When Fe3Co2Ni (space group P4mm) is calculated with MEAM (force field), the bulk modulus is 195 GPa.
When Sc2ZrO (space group Cmmm, #65) is calculated with MACE-MPA-0 (machine-learned potential), the bulk modulus is 113 GPa.
When ordered In2Se0.75S0.25 (space group Cm, #8) is calculated with DFT (PBEsol), the bulk modulus is 40 GPa.
We ran MACE-MPA-0 (machine-learned potential) on ScNi4Pt (space group Cmmm, #65) and found that its bulk modulus is 166 GPa.